Compound; System; Method; Remark; Result
surface-hydroxylated anatase TiO2(001) (4.7 OH_t/nm²); "surface Ti atom (bonded to 5 O, and to S of the adsorbate; 1.6 Å below the adsorbate-free surface's top heavy atom) beside intact adsorbed MeSH, θ = 0.78 nm⁻²"; r2SCAN ΔSCF on r2SCAN+rVV10 geometries; "its lab check passed, but had no case like this; the real surface's full reconstruction is left out; its calibration, in a metal, may not carry over; less sure for a transition metal in a compound"; Ti 2p3/2 binding energy (referenced to the vacuum level of the adsorbate-free surface, calibrated to one measured line) 463.30 eV
monoclinic ZrO2(010) between TiN(001) electrodes with 5.5 more O per nm²; "Ti atom (bonded to 3 O at 1.91 to 2.14 Å and 4 N at 2.07 to 2.58 Å; bonded to the added O; 0.4 Å outside the electrode's outer plane) at O on N's site (in the electrode's outer plane) in a stack"; r2SCAN ΔSCF; "atoms' shifts narrowly missed their lab check; one small model of the interface"; "Ti 2p3/2 CEBE (zero at EF, scale calibrated to one measured line) 456.51 eV; Ti 2p CLS vs. the average BE in the defect-free electrode interior 1.46 eV"
bare TiN (100) substrate; "surface Ti atom (bonded to 5 N, and to F of the adsorbate; 0.1 Å below the adsorbate-free surface's top heavy atom; one of 2 alike) beside intact adsorbed CF2, θ = 0.86 nm⁻²"; RPBE ΔSCF on r2SCAN+rVV10 geometries; "its lab check passed, but had no case like this; its calibration, in a metal, may not carry over"; BE(Ti 2p3/2) relative to the Fermi edge with single-line experimental calibration 454.79 eV
clean β-Si3N4(0001) slab; Ti atom (bonded to 4 N, and to N of the surface) of intact adsorbed Ti(NMe2)4, θ = 0.67 nm⁻²; PBEsol ΔSCF on r2SCAN+rVV10 geometries; "its lab check passed, but had no case like this; the surface is metastable, as it has a lower form; its calibration, in a metal, may not carry over; at best metastable, as a reacted form is lower; less sure, as electrons probably drifted into a level that the hole pulls down; less sure for a transition metal in a compound"; Ti 2p3/2 binding energy (referenced to the vacuum level of the adsorbate-free surface, calibrated to one measured line) 462.34 eV